r2SCAN+rVV10 gives a Ti atom (bonded to 4 Br) of gaseous titanium tetrabromide (TiBr4) (free molecule) a d(Ti–Br) of 2.32 Å.